{"compound": "Mo substituting for Ru at the Σ3 (111)[1-10] symmetric tilt grain boundary in CsCl-type RuAl", "system": "substituting for Ru 1.2 Å from the boundary plane, one solute atom per 0.62 nm²", "method": "DFT (r2SCAN)", "remark": "not checked against measurements", "solute binding energy relative to a substitutional site in bulk RuAl, negative if bound [eV]": -0.77}